{"compound": "HgCr2S4", "space_group": "Fd-3m", "method": "BLYP", "remark": "the same as without the splitting, since it is a metal in BLYP", "highest zone-centre mode frequency (LO/TO splitting included) [cm^-1]": 342}
{"compound": "rock-salt burnt lime", "space_group": "Fm-3m", "lab value": "zone-centre LO phonon = 557 cm⁻¹ (NaCl type)", "method": "PBE0", "highest zone-centre mode frequency (LO/TO splitting included) [cm^-1]": 571, "zone-center LO phonon frequency [cm^-1]": 571}
{"compound": "rock-salt CaS", "space_group": "Fm-3m", "lab value": "zone-centre LO phonon = 342 cm⁻¹", "method": "DFT-r2SCAN", "highest zone-centre mode frequency (LO/TO splitting included) [cm^-1]": 349, "zone-center LO phonon frequency [cm^-1]": 349}
{"compound": "EuPd2Si2", "space_group": "I4/mmm", "method": "DFT-PBEsol", "remark": "the same as without the splitting, since it is a metal in PBEsol", "highest zone-centre mode frequency (LO/TO splitting included) [cm^-1]": 374}
{"compound": "NaCl-type ytterbium(II) sulfide", "lab value": "zone-centre LO phonon = 272 cm⁻¹ (IR)", "method": "rev-vdW-DF2", "remark": "the same as without the splitting, since it is a metal in rev-vdW-DF2", "highest zone-centre mode frequency (LO/TO splitting included) [cm^-1]": 230}
{"compound": "cubic zinc telluride", "lab value": "zone-centre LO phonon = 206 cm⁻¹ (zincblende, single crystal, 298 K, Raman scattering)", "method": "DFT-HSE06", "highest zone-centre mode frequency (LO/TO splitting included) [cm^-1]": 204, "zone-center LO phonon frequency [cm^-1]": 204}
{"compound": "wurtzite gallium mononitride", "lab value": "zone-centre LO phonon = 92 meV", "method": "r2SCAN0", "highest zone-centre mode frequency (LO/TO splitting included) [cm^-1]": 778}
{"compound": "strontium iron arsenide", "space_group": "I4/mmm", "method": "vdW-DF-cx", "remark": "the same as without the splitting, since it is a metal in vdW-DF-cx", "highest zone-centre mode frequency (LO/TO splitting included) [cm^-1]": 302}
{"compound": "Li2ZrF6", "space_group": "P-31m", "method": "B3LYP", "highest zone-centre mode frequency (LO/TO splitting included) [cm^-1]": 618}
{"compound": "sylvanite AgAuTe4", "method": "rev-vdW-DF2", "remark": "the same as without the splitting, since it is a metal in rev-vdW-DF2", "highest zone-centre mode frequency (LO/TO splitting included) [cm^-1]": 162}
{"compound": "orthorhombic palladium diselenide", "method": "PBE+D3", "remark": "the same as without the splitting, since it is a metal in PBE+D3", "highest zone-centre mode frequency (LO/TO splitting included) [cm^-1]": 210}
{"compound": "tetragonal rutile tin(IV) oxide", "method": "DFT-r2SCAN", "highest zone-centre mode frequency (LO/TO splitting included) [cm^-1]": 763}
{"compound": "bismuth tellurium iodide", "space_group": "P3m1", "method": "HSE06+D3", "highest zone-centre mode frequency (LO/TO splitting included) [cm^-1]": 164}
{"compound": "alpha-potassium acid fluoride", "space_group": "I4/mcm", "method": "B3LYP", "highest zone-centre mode frequency (LO/TO splitting included) [cm^-1]": 1665}
{"compound": "Ruddlesden-Popper distrontium titanate", "space_group": "I4/mmm", "method": "DFT-PBE", "highest zone-centre mode frequency (LO/TO splitting included) [cm^-1]": 688}
{"compound": "lanthanum orthovanadate", "space_group": "P21/c", "method": "DFT-r2SCAN", "highest zone-centre mode frequency (LO/TO splitting included) [cm^-1]": 943}
{"compound": "SrM", "space_group": "P63/mmc", "method": "r2SCAN+U, harmonic", "remark": "with Born charges and ε∞ in PBEsol+U", "highest zone-centre mode frequency (LO/TO splitting included) [cm^-1]": 730}
{"compound": "alpha-caesium chloride", "lab value": "zone-centre LO phonon = 165 cm⁻¹ (CsCl type, infrared reflectivity oscillator fit)", "method": "PBE0", "highest zone-centre mode frequency (LO/TO splitting included) [cm^-1]": 150, "zone-center LO phonon frequency [cm^-1]": 150}
{"compound": "B1 silver monobromide", "lab value": "zone-centre LO phonon = 139 cm⁻¹ (low-temperature value where available)", "method": "revPBE+D3", "highest zone-centre mode frequency (LO/TO splitting included) [cm^-1]": 132, "zone-center LO phonon frequency [cm^-1]": 132}
{"compound": "hcp elemental magnesium", "method": "r2SCAN, harmonic", "remark": "the same as without the splitting, since it has no polar mode", "highest zone-centre mode frequency (LO/TO splitting included) [cm^-1]": 264}
{"compound": "zinc-blende cadmium(II) telluride", "lab value": "zone-centre LO phonon = 21.1 meV (bulk, approximate)", "method": "revPBE+D3", "highest zone-centre mode frequency (LO/TO splitting included) [cm^-1]": 167, "zone-center LO phonon frequency [cm^-1]": 167}
{"compound": "rock-salt europium monoselenide", "space_group": "Fm-3m", "lab value": "zone-centre LO phonon = 182 cm⁻¹ (cubic, 300 K, IR measurement)", "method": "DFT-r2SCAN", "remark": "the same as without the splitting, since it is a metal in r²SCAN", "highest zone-centre mode frequency (LO/TO splitting included) [cm^-1]": 134}
{"compound": "magnetite (Fe3O4)", "space_group": "Fd-3m", "method": "optB86b-vdW", "remark": "the same as without the splitting, since it is a metal in optB86b-vdW", "highest zone-centre mode frequency (LO/TO splitting included) [cm^-1]": 618}
{"compound": "lithium fluoride", "space_group": "Fm-3m", "lab value": "zone-centre LO phonon = 637.1 cm⁻¹ (derived from TO frequency and measured dielectric constants, Lyddane-Sachs-Teller relation)", "method": "r2SCANh", "highest zone-centre mode frequency (LO/TO splitting included) [cm^-1]": 667, "zone-center LO phonon frequency [cm^-1]": 667}
{"compound": "covellite copper(II) sulphide", "method": "LAK", "remark": "the same as without the splitting, since it is a metal in LAK", "highest zone-centre mode frequency (LO/TO splitting included) [cm^-1]": 459}
{"compound": "LiYF4", "space_group": "I41/a", "method": "HSEsol", "highest zone-centre mode frequency (LO/TO splitting included) [cm^-1]": 589}
{"compound": "Ti2InC", "space_group": "P63/mmc", "method": "rVV10", "remark": "the same as without the splitting, since it is a metal in rVV10", "highest zone-centre mode frequency (LO/TO splitting included) [cm^-1]": 610}
{"compound": "rock-salt sodium fluoride", "space_group": "Fm-3m", "lab value": "zone-centre LO phonon = 427 cm⁻¹ (rock-salt, far-IR reflectance)", "method": "HSEsol", "highest zone-centre mode frequency (LO/TO splitting included) [cm^-1]": 419, "zone-center LO phonon frequency [cm^-1]": 419}
{"compound": "α-chromium sesquioxide", "method": "PBE+D3", "highest zone-centre mode frequency (LO/TO splitting included) [cm^-1]": 661}
{"compound": "alpha-molybdic anhydride", "space_group": "Pnma", "method": "r2SCAN+rVV10, harmonic", "highest zone-centre mode frequency (LO/TO splitting included) [cm^-1]": 1061}
{"compound": "ruthenia", "space_group": "P42/mnm", "method": "r2SCAN+D3", "remark": "the same as without the splitting, since it is a metal in r²SCAN+D3", "highest zone-centre mode frequency (LO/TO splitting included) [cm^-1]": 717}
{"compound": "rock-salt LaS", "space_group": "Fm-3m", "method": "SCAN", "remark": "the same as without the splitting, since it is a metal in SCAN", "highest zone-centre mode frequency (LO/TO splitting included) [cm^-1]": 257}